We ran r²SCAN on Ge1 O5 Sr3 (space group P4/ncc, no. 130) and found that its electronic contribution to the dielectric constant from r2SCAN is 3.31.

We ran r2SCAN with spin-orbit coupling on ordered HgTe0.875Se0.125 (space group F-43m, no. 216) and found that its energy gap at the r²SCAN level with spin–orbit interaction is 0.00 eV.